Calculated properties

| Compound | Symmetry | Functional | Remark | Density of states within about 0.4 eV of the Fermi level [states/eV per atom] |
|---|---|---|---|---|
| VZrN2Cl | F222 | vdW-DF-C09 | doubtful | 0.474 |